First-principles data

Compound, Symmetry, Theory, Result
Ga4PAsSb2, "Amm2, #38", r2SCAN+D4, volume 25 Å³/atom
MgZnHg2S4, "Cm, #8", HSE, mean electron mass 0.15 m_e